Calculated properties

Formula; Space group; System; Functional; Result
Mo₄ReS₉Te; Cm, #8; under biaxial strain of -2.4% in the (001) plane; rVV10; "distance from Re to its farthest first-shell neighbor 2.431 Å; perpendicular strain ε_⊥ along the (001) normal 2.834 %"
Mo2VReS8; Imm2; +2.4% biaxial strain in the (010) plane; r²SCAN+D3(BJ); "distance from Re to its farthest first-shell neighbor 2.392 Å; perpendicular strain ε_⊥ along the (010) normal -0.918 %"
W-Re-Mo-Sn compound W₄ReMo₃Sn₄; Amm2, #38; under biaxial strain of -0.75% in the (100) plane; DFT-r2SCAN; "distance from Re to its farthest first-shell neighbor 3.177 Å; perpendicular strain ε_⊥ along the (100) normal 0.475 %"
Ta4ReTe10; Cm; -2% biaxial strain in the (001) plane; r²SCAN+rVV10; "distance from Re to its farthest first-shell neighbor 2.714 Å; perpendicular strain ε_⊥ along the (001) normal 2.047 %"